Formula	Symmetry	Functional	B_0 [GPa]
Y₂Ir₂Sn	Immm	r²SCAN+rVV10	132
NbTe₃	Cmcm	r²SCAN+rVV10	43
BaPbCl₂F₂	P4mm	r²SCAN+rVV10	55
Li6Au3In	P21/m	r2SCAN	44